DFT results

Q: What does PBEsol on rescaled r²SCAN geometries give for a freestanding 3.08-nm-thick (10-10)-oriented thin film of MoP [P-6m2] (22-atomic-layer slab, asymmetrically terminated, topmost layer P, 300 K, J ∥ [0001]) (remark: not checked against measurements)?
A: The width-normalized ballistic conductance is 23.0 G₀/nm, the ballistic conductance per unit cross-sectional area is 0.582 ×10¹⁵ S/m², the ballistic conductance per area normalized to the bulk value is 0.767 and the (σ/τ)/(σ/τ)_bulk at equal constant τ is 0.568.

Task: estimate the rev-vdW-DF2 result for an adlayer of dmpd on Ru(0001) (1.02 nm² cell, dmpd: 2,4-dimethylpentadienyl).
Answer: work function at a coverage of 3.9 per nm² 3.53 eV and mean atoms-in-molecules (Bader) net charge per adsorbate at 3.9 per square nanometre -0.52 e

Q: What does B2GP-PLYP-D3(BJ)//ωB97X-D3(BJ) give for the dissociative (e,2e) reaction of gas-phase CH2FCH2 leading to neutral C2H4 and the F⁺ ion (parent molecule: 2-fluoroethyl radical) (remark: not checked against measurements)?
A: The 0 K thermochemical limit for the reaction is 19.35 eV.

Q: What does a collision-limit estimate on ωB97M(2)//PBE0-D3(BJ) give for the gas-phase reaction Zr(SiCl3)Cl3 → ZrCl3 + SiCl3 (remark: not checked against measurements)?
A: The log10 of the upper-bound first-order rate constant (s⁻¹) in the high-pressure limit at 200 °C is -7.0, the log10 of the upper-bound first-order rate constant (s⁻¹) in the high-pressure limit at 300 °C is -2.4 and the log10 of the upper-bound first-order rate constant (s⁻¹) in the high-pressure limit at 400 °C is 0.9.

Q: What does LAK on r²SCAN geometries give for a Ga atom (bonded to 4 O at 1.82 to 1.86 Å) in amorphous In-Ga-Zn oxide (In:Ga:Zn = 2:1:2) (defect-free, quenched sample 2) (remark: such values missed their lab check; a learned potential made the glass)?
A: The ⁷¹Ga quadrupole coupling C_Q (eQV_zz/h) is 11.9 MHz.

Q: What does transition-state theory on r²SCAN+rVV10 give for tetrakis(dimethylamido)zirconium adsorbed on a full inhibitor layer of acetic acid (bound by AcOH → C2H3O2* + ½ H2; 6.7 per nm²), less one molecule per cell, on bare Cu(111) (1.48 nm² cell, gas at 10 Pa) (remark: not checked against measurements; with estimated vibrations)?
A: The log10 of the equilibrium fractional coverage by the intact molecule at 250 °C, ignoring reactions is -7.2.

Task: estimate the HSE06 (partly with r²SCAN force constants) + T-matrix and Boltzmann transport result for interstitial sodium (Na_i) in cubic AsB [F-43m] (1×10²⁰ cm⁻³ of defects in the +1 charge state, neglecting phonon-carrier scattering) (remark: the same calculation in r2SCAN missed its lab check on dopants that give free carriers).
Answer: lattice thermal conductivity κL at 300 K with the defect modeled as a massless force-constant perturbation 200 W/mK

Q: What does RPBE + transition-state theory with a kT/h prefactor give for a regular Hf-O bond near the interface of amorphous HfO2 on amorphous InGa3Zn2O8 (3.0 Å into the amorphous HfO2 from interface 1, total charge 0, reaction: Hf-O + H2 → Hf-H + H-O) (remark: one path at one site in one model; the reactants have a lower arrangement; not checked against measurements)?
A: The log10 of the ZPE-corrected forward rate constant in s⁻¹ at 125 °C is 8.5 and the log10 of the ZPE-corrected forward rate constant in s⁻¹ at 400 °C is 10.5.

Task: estimate the r²SCAN+rVV10 result for HfO2 with the monoclinic P21/c structure, Ba acceptors on 3.12% of the cation sublattice, O-site vacancies (1.56%) providing charge compensation (+2% biaxial strain relative to the polar phase's (001) plane, lowest-energy orientation for this phase, one Hf31BaO63 SQS cell).
Answer: effective coordination of Ba atoms 5.7, mean bond length at Ba sites 2.526 Å, effective coordination of Hf atoms 6.6, mean bond length at Hf sites 2.121 Å, effective coordination of O atoms 3.3 and mean bond length at O sites 2.124 Å

Task: estimate the HSE06 on r²SCAN+rVV10 geometries result for a Pca2_1 ZrO2 (101) slab in vacuum (5 cation layers) (bulk polarization along c, pristine surfaces, named by the polarization of the unrelaxed slab) (remark: not checked against measurements; the film left that phase as it relaxed, and what it became depends on the search).
Answer: slab energy in excess of the bulk crystal divided by the total area of both surfaces 1.575 J m⁻², energy difference E − Em (m: bulk monoclinic P21/c phase) 791.8 meV per cation and difference in vacuum energy level, positively poled face minus negatively poled face 0.00 eV

Task: estimate the r²SCAN+rVV10 result for the etch step CF4(g) → CF3 (on 1 Hf and 1 O) + F (on 2 Hf) (CF4 breaking its C-F bond) on adsorbate-free m-HfO2(001) (cell area 1.06 nm²) (remark: the surface is metastable, as it has a lower form).
Answer: Bader atomic charge of the reacting hafnium atom in the transition-state structure 2.71 e, Bader atomic charge of the reacting oxygen atom in the transition-state structure -1.25 e, Bader atomic charge of the reacting carbon atom in the transition-state structure 2.53 e and Bader atomic charge of the reacting fluorine atom in the transition-state structure -0.72 e

Task: estimate the optB88-vdW on rev-vdW-DF2 geometries result for an ordered monolayer of the phosphonic acid C18H39O3P (R-PO(OH)2 → RPO3H* + H*, R = octadecyl, H* on a surface anion) on pristine (101) face of TiO2 in the anatase structure (coverage 2.58 molecules nm⁻², 1 per surface cell) (remark: this kind of calculation missed its lab check; such changes were mostly too negative).
Answer: work function change upon coating (vacuum level shift, no band bending) -1.34 eV

Q: What does transition-state theory on ωB97M-V//r²SCAN+rVV10 give for the reaction N-H* + Hf(NMe2)4 → N-Hf(NMe2)3* + HNMe2 (Hf(NMe2)4 = tetrakis(dimethylamido)hafnium) on amorphous Si3N4 with 4.3 NH2 and 4.3 NH per nm² (1.16 nm² cell, gas at 10 Pa) (remark: r2SCAN+rVV10 missed its lab check on sticking probabilities; crowded by its periodic images; its edge-sharing tetrahedra may be unusually reactive; one patch of a glass that a learned potential made; the slab has a lower form)?
A: The base-10 logarithm of the reactive sticking coefficient, 250 °C is -1.5.

Task: estimate the PBEsol on r²SCAN geometries result for an additional phosphorus atom in the amorphous Ta4N5 matrix (relaxation started from the biggest holes in the network, averaged over sites) (remark: not checked against measurements; a learned potential made the glass).
Answer: E_sol vs. bulk P -0.63 eV

Task: estimate the DFT-r2SCAN result for Rh (fcc) sigma-9 (114)[1-10] symmetric tilt boundary containing Cl (one segregated atom for every 1.23 nm² of boundary) (remark: not checked against measurements; the host has moments that may be an artifact; the fracture surfaces are metastable).
Answer: E_seg^FS (substitutional site in bulk Rh → most stable site on either fracture surface, negative = bound) -5.35 eV

Q: What does CCSD(T)//PBE0-D3(BJ) give for the gas-phase reaction ZrHCl3 → ZrHCl2 + Cl (remark: not checked against measurements)?
A: The bond dissociation enthalpy at 298 K is 492.1 kJ mol⁻¹.

Q: What does r²SCAN+rVV10 give for a surface Al atom (bonded to 3 N, and to F of the adsorbate; 0.1 Å above the adsorbate-free surface's top heavy atom) beside reacted HF (split into F (on Al) and H (on N)) on AlN(10-10) (clean surface) (coverage 1.08 × 10¹⁴ cm⁻²) (remark: other products may be lower)?
A: The min. Al-N bond distance is 1.88 Å, the longest Al–N bond length is 1.91 Å and the aluminum–fluorine bond distance to the adsorbate is 1.67 Å.

Task: estimate the DFT-PBEsol result for BaGe12Pt4 [Im-3] (cell and coordinates from the r²SCAN meta-GGA).
Answer: ρ₀λ product (constant mean free path approximation) 19.4 ×10⁻¹⁶ Ω m²

Q: What does r²SCAN+rVV10 give for the reaction SiH2CH3* → SiH2* + CH3* (decomposition of an adsorbed fragment; the group's CH3 moves to a surface Ge atom that is two bonds from its site, and its Si atom bonds to a surface Ge atom that is two bonds from its site) at the two atoms of one dimer (Ge-SiH2CH3 and Ge-H) on otherwise clean Si(001)-2×1, with its top layer of Ge (2.36 nm² cell) (remark: a structure isn't fully relaxed)?
A: The ZPE contribution to the activation energy is -0.05 eV.

Q: What does r²SCAN+rVV10 give for the reaction O-H* + Mo(PhEt)2 → O-Mo(PhEt)(PhEt·H)* (Mo(PhEt)2 = bis(ethylbenzene)molybdenum) at a full inhibitor layer of acetic acid (bound by AcOH + OH* → C2H3O2* + H2O; 5.4 per nm²), less one molecule per cell, on amorphous Al2O3 surface with an OH density of 7.2 nm⁻² (supercell area of 1.11 nm²) (remark: not checked against measurements; a surface atom is drawn up, over an unknown barrier; one patch of a glass that a learned potential made; the reference layer relaxed to a lower form; the slab has a lower form)?
A: The energy of the adsorbed products relative to the separated reactants is 1.31 eV.

Q: What does PBEsol ΔSCF on r²SCAN geometries give for the vacancy–boron complex (VO–BSi) in N2OSi2 [Cmc21] (charge -1, atom: Si with 3 N at 1.84 to 1.86 Å, 1.3 Å from the defect) (remark: such values missed their lab check; the frozen core may make Si's shifts 10 to 20% too large)?
A: The ΔBE(Si 2p) vs. defect-free bulk is -2.52 eV.

Task: estimate the r²SCAN+rVV10 result for a pseudomorphic Ta overlayer on clean TaC(100) (1 monolayer).
Answer: workfunction 4.44 eV, nearest-neighbor distance from the first layer to substrate C 2.06 Å, net atomic charge from Bader analysis, per first-layer atom 0.37 e, abs(μ_spin) per atom (Hirshfeld, top layer) 0.00 μ_B and top-layer εd relative to EF 0.93 eV

Task: estimate the DFT-r2SCAN result for zinc and hafnium co-doped GaN, hexagonal BN-like polymorph with planarity enforced, 12.5% and 12.5% of cation sites respectively (no applied stress, one SQS realization with cell contents Ga36Zn6Hf6N48) (remark: not checked against measurements).
Answer: lattice parameter a 3.366 Å and unit-cell edge c 4.743 Å

Q: What does rev-vdW-DF2 give for the band of the O-H stretch of hydrogen-bonded OH bonded to two Ga (the 3rd highest in wavenumber of 4 such; 2 modes per cell) on hydroxylated β-Ga2O3(010), with 5.8 terminal OH and 5.8 bridging OH per nm² (1.4 nm² cell)?
A: The average length of the stretching bonds is 1.006 Å.

Q: What does DFT-HSE06 give for Gd-Ta co-doped m-Hf0.5Zr0.5O2 (P21/c), 3.12 cat% Gd and 3.12 cat% Ta (no applied stress, one SQS realization with cell contents Hf15Zr15GdTaO64) (remark: not checked against measurements; 4f levels left out)?
A: The calculated band-gap energy (counting any defect levels) is 5.22 eV.

Q: What does transition-state theory on RPBE//r²SCAN+rVV10 give for the reaction NH3(g) → NH2* + H* (dissociative adsorption) at two bonded surface atoms (bare Si and bare Si) on Si(110) with H termination away from the reaction site (surface supercell of 1.25 nm²) (remark: r2SCAN+rVV10 missed its lab check on barriers)?
A: The base-10 logarithm of the per-site rate (s⁻¹, per free site) of barrier crossing from the gas at 1 Torr and 400 °C is 2.0, the base-10 logarithm of the per-site rate (s⁻¹, per free site) of barrier crossing from the gas at 1 Torr and 600 °C is 2.0, the base-10 logarithm of the per-site rate (s⁻¹, per free site) of barrier crossing from the gas at 1 Torr and 800 °C is 2.1, the base-10 logarithm of the per-site rate (s⁻¹, per free site) of barrier crossing from the gas at 1 Torr and 1000 °C is 2.2, the log10[k(400 °C)/s⁻¹], starting from the adsorbed state is 6.7 and the log10[k(600 °C)/s⁻¹], starting from the adsorbed state is 8.1.

Q: What does r²SCAN ΔSCF on r²SCAN+rVV10 geometries give for an Al atom (bonded to 2 C and Cl, and to O of the surface) of intact adsorbed AlMe2Cl on α-cristobalite SiO2(101) surface with 2.4 OSi(CH3)3 and 2.4 OH groups per nm² (coverage 0.61 × 10¹⁴ cm⁻²) (remark: not checked against measurements; one of several forms of this termination)?
A: The Al 2p3/2 photoelectron binding-energy shift ΔEb, taking Al bonded to 2 C and Cl in gaseous AlCl(CH3)2 as zero is -2.08 eV, the initial-state part of the Al 2p3/2 shift (relative to Al bonded to 2 C and Cl in gaseous AlMe2Cl) is -1.06 eV and the final-state (screening) part of the Al 2p3/2 shift (relative to Al bonded to 2 C and Cl in gaseous AlMe2Cl) is -1.02 eV.

Q: What does DFT-r2SCAN give for the magnesium–arsenic complex (MgC–AsC) in C [Fd-3m] (global-minimum configuration found for each charge state)?
A: The relaxation volume ΔV_rel of the 0 charge state is 19.0 Å3, the formation energy sensitivity to equibiaxial tensile strain in the (001) plane for the defect with charge 0, ∂E_form/∂ε is -953 meV/%, the rate of change of the formation energy with uniaxial-stress tensile strain along [110], q = 0, lowest value over orientations is -616 meV/% and the maximum ∂E_form/∂ε over orientations, uniaxial tension along [110] with lateral relaxation, charge state 0 is -324 meV/%.

Task: estimate the r²SCAN+rVV10 result for orthorhombic antipolar ZrO2 (space group No. 61, Pbca) containing yttrium on 6.25% of its cation sites and charge-balancing oxygen vacancies on 1.56% of its O sites (-1% biaxial strain relative to the polar phase's (111) plane, lowest-energy orientation for this phase, one Zr30Y2O63 SQS cell) (remark: not checked against measurements).
Answer: energy above the polar Pca2_1 film -9.8 meV per formula unit

Q: What does DFT-r2SCAN give for H interstitial in an amorphous In-Ga mixed oxide (In:Ga = 1:2 by moles of metal) (-1 charge state, OH with O bonded to Ga (2.10 Å) and In×2 (2.18/2.32 Å), d(H···O) = 2.57 Å to the next O) (remark: a learned potential made the glass; this method's wavenumbers just missed their lab check)?
A: The harmonic O-H stretching frequency is 3498 cm-1, the O–H bond distance is 0.976 Å and the Bader charge on H is 0.56 e.

Q: What does rev-vdW-DF2 give for SiBrN(CH3)2(ads) on Si-terminated TiSi2(111), C54 phase (remark: this method missed its lab check)?
A: The ΔE_form against gas-phase CH4, NH3, SiH4, HBr and H2 is -0.26 eV.

Task: estimate the DFT-r2SCAN result for an O atom (neighbours Ga at 1.80 Å (which has 4 O), In at 2.12 Å (4 O), Zn at 2.17 Å (4 O), Zn at 2.32 Å (4 O); 2.92 Å from the defect) at an O vacancy (charge +1; the missing O was bonded to 1 In and 2 Zn; nearest metals Zn at 2.0 Å, Zn at 2.3 Å, In at 2.3 Å, Ga at 3.3 Å and Ga at 3.5 Å) in amorphous multicomponent oxide with In, Ga and Zn cations in a mole ratio of 1:1:2 (remark: not checked against measurements; a learned potential made the glass; it may ionize in a larger cell; this form is never the stable one in HSE06).
Answer: ¹⁷O Fermi contact term -54.1 MHz, oxygen-17 principal hyperfine parameter A of smallest magnitude -45.5 MHz, principal ¹⁷O HFCC (middle in magnitude) -45.8 MHz and largest-magnitude principal value of the ¹⁷O hyperfine tensor -71.1 MHz